Within r2SCAN+U, CaMn2SnO6 (R3) is found to have an ω_max of 625 1/cm, a highest zone-center longitudinal optical phonon frequency of 612 1/cm, an average phonon frequency of 351 1/cm, a Debye temperature ΘD based on the mean phonon frequency ⟨ω⟩ of 673 K, a largest gap in the vibrational density of states (VDOS) of 27 1/cm and a vibrational zero-point energy of 65.2 meV/atom.
Ba₃V₂O₃S₄ (No. 173) was studied in DFT-r2SCAN, where its ω_max equals 857 1/cm, its highest zone-center longitudinal optical phonon frequency equals 853 1/cm, its average phonon frequency equals 245 1/cm, its Debye temperature ΘD based on the mean phonon frequency ⟨ω⟩ equals 471 K, its largest gap in the vibrational density of states (VDOS) equals 320 1/cm and its vibrational zero-point energy equals 45.6 meV/atom.